Calculated properties

DFT-r2SCAN predicts that MgTiN₂ (R3̄m, #166) has a calculated least direct gap of 1.72 eV. DFT-r2SCAN predicts that PrSeS (P2₁/c, #14) has an energy above competing phases of 46 meV/atom. r²SCAN+U predicts that Na₂VO₃ (Pnma, #62) has an energy of formation of -2.28 eV per atom. r²SCAN+D4 gives PI₄Cl₃ (P1̄, #2) a volume of 38.8 Å³ per atom. r²SCAN+rVV10 predicts that CsGdBeTe3 (Cmcm) has a largest atomic moment of 7.01 μB, a magnetisation of 0.00 T and a lead of parallel spins over the best other order of -2 meV per magnetic atom. DFT-HSE06 gives B₂AsP (I4̄2d, #122) an energy of formation of -0.30 eV per atom. DFT-r2SCAN predicts that NiCo₂FeSe₄ (I4̄2m, #121) has a density of 5.54 g/cm³, an energy above competing phases of 85 meV/atom, a cohesive energy of 3.88 eV/atom and a states at Fermi level of 0.38 per eV per atom. DFT-r2SCAN gives NiSiP (P2₁3, #198) a density of 4.67 g/cm³, an energy above competing phases of 269 meV/atom, a cohesive energy of 4.37 eV/atom and a states at Fermi level of 0.59 per eV per atom.